Calculated properties

We ran r2SCAN on SnSc₂C MAX phase and found that its G-modulus is 68.5 GPa, its elastic modulus (E) is 168 GPa, its Poisson's ratio (μ) is 0.22, its crystal density is 5.02 g/cc, its bulk modulus is 100 GPa and its universal anisotropy index (5G_V/G_R + K_V/K_R − 6) is 0.04.
We ran r2SCAN on Pd₂Te₂Se (P2₁/m, no. 11) and found that its G-modulus is 19.8 GPa, its elastic modulus (E) is 54.0 GPa, its Poisson's ratio (μ) is 0.37, its crystal density is 7.94 g/cc, its bulk modulus is 65.3 GPa and its universal anisotropy index (5G_V/G_R + K_V/K_R − 6) is 1.0.
We ran r2SCAN on Li3AlMo2O6(AsO4)2 (P-1) and found that its G-modulus is 48.4 GPa, its elastic modulus (E) is 122 GPa, its Poisson's ratio (μ) is 0.26, its crystal density is 4.16 g/cc, its bulk modulus is 79.8 GPa and its universal anisotropy index (5G_V/G_R + K_V/K_R − 6) is 0.61.
When Hf2TiSe4 (C2/m) is calculated with r2SCAN, the G-modulus is 45.9 GPa, the elastic modulus (E) is 113 GPa, the Poisson's ratio (μ) is 0.23, the crystal density is 7.93 g/cc, the bulk modulus is 71.0 GPa and the universal anisotropy index (5G_V/G_R + K_V/K_R − 6) is 0.61.